First-principles data

According to HSE06, PbZn4Te2Se3 (space group Cm) (remark: without LO-TO splitting) has a highest zone-center phonon frequency of 217 cm⁻¹.
At the PBEsol level, ordered Ga₀.₅Al₀.₅P (space group P4̄m2, No. 115) (uniaxially strained by +1.5% along [100]) (remark: without LO-TO splitting) shows a highest zone-center phonon frequency of 433 cm⁻¹.
At the PBEsol level, Ni₂V₂GeSi (space group P4mm, No. 99) (remark: without LO-TO splitting) shows a highest zone-center phonon frequency of 441 cm⁻¹.
At the HSE06 level, Mg₂CdNi₃Zn₂ intermetallic (space group Immm, No. 71) (remark: without LO-TO splitting) shows a highest zone-center phonon frequency of 299 cm⁻¹.
According to EAM (force field), WCuAl₄ intermetallic (space group P4/mmm, No. 123) (remark: doubtful: it relaxed to a cell whose proportions differ from the given one's by over 8%; without LO-TO splitting) has a highest zone-center phonon frequency of 278 cm⁻¹.
According to LDA, SnSe (space group P3m1) (remark: doubtful: it relaxed to a cell whose proportions differ from the given one's by over 8%; without LO-TO splitting) has a highest zone-center phonon frequency of 144 cm⁻¹.
According to PBEsol, TlKGeCl₆ (space group F4̄3m, No. 216) (in the unit cell of CsKGeCl₆) (remark: without LO-TO splitting) has a highest zone-center phonon frequency of 303 cm⁻¹.
According to PET-OMat-S+D3(BJ) (machine-learned potential), HP-bismuth oxide (remark: without LO-TO splitting) has a highest zone-center phonon frequency of 546 cm⁻¹.
According to PBEsol, Y₂Pt₂Ag intermetallic (space group Immm, No. 71) (remark: without LO-TO splitting) has a highest zone-center phonon frequency of 196 cm⁻¹.
According to r²SCAN, NiB₂ (nickel boride) (space group Pmmn, No. 59) (remark: without LO-TO splitting) has a highest zone-center phonon frequency of 886 cm⁻¹.
According to r2SCAN+D3(BJ), 1T-HfSe2 (space group P-3m1) (remark: without LO-TO splitting) has a highest zone-center phonon frequency of 222 cm⁻¹.
According to r²SCAN, LaAuSn intermetallic (space group P6₃mc, No. 186) (-1% (0001) biaxial strain) (remark: without LO-TO splitting) has a highest zone-center phonon frequency of 160 cm⁻¹.